DFT results

AlCoMn2 (space group P4mm, #99) / PBEsol+SOC / magnetic moment per atom 1.67 μ_B/atom; vs observed: AlCoMn2 (inverse Heusler, F-43m): saturation moment per atom 0.487 μB (arc-melted)